a-InGaZnO₄, O atom (bonded to 2 In and 1 Zn; 2.13 Å from the defect) at interstitial H (charge +1; as a hydroxyl; nearest metals Zn at 2.2 Å, Ga at 2.4 Å, In at 2.7 Å, Ga at 2.8 Å and In at 2.9 Å) by r2SCAN meta-GGA (remark: not checked against measurements; a learned potential made the glass; without the cell's charged background, about 0.2 eV higher per unit of positive charge; with the core hole its sign may differ) -> initial-state O 1s core-level shift (CLS) from the mean O binding energy in the defect-free film -0.95 eV, initial-state O 1s core-level shift (CLS) from the same atom's binding energy in the pristine structure 0.11 eV